Sc3AlN2 (P6_3/mmc), B(N) defect, 1 in every 16 substituted by DFT-HSE06 -> substitution energy 4.63 eV
vacancy-ordered double perovskite Cs2TeBr6, S(Br) defect, 1 in every 24 substituted by DFT-PBEsol -> substitution energy 2.20 eV